An Au-on-Al substitution (AuAl) in luzonite Ga₀.₇₅Al₀.₂₅As (ordered alloy) was studied in DFT-r2SCAN (remark: this charge state isn't settled), where its distance from the Au atom to its nearest neighbour, As (charge 0) equals 2.50 Å and its displacement of the Au atom from the lattice site (charge 0) equals 0.02 Å.